Calculated properties

r²SCAN predicts that an O atom (bonded to 1 In, 1 Ga and 1 Zn; 2.80 Å from the defect) at interstitial H (charge -1; as a hydroxyl; nearest metals Zn at 2.5 Å, Zn at 2.5 Å, Zn at 3.2 Å, Ga at 3.6 Å and In at 3.6 Å) in reduced-density amorphous InGaZnO₄ (ρ = 4.75 g cm⁻³) (remark: not checked against measurements; a learned potential made the glass; metals trap two of the electrons, and in HSE06 such forms are almost never as stable as charge +1; without the cell's charged background, about 0.2 eV higher per unit of positive charge; with the core hole its sign may differ) has an initial-state O 1s core-level binding energy shift relative to the O average in the defect-free film of -0.05 eV and a defect-induced initial-state shift in the O 1s binding energy of the same atom of 0.09 eV.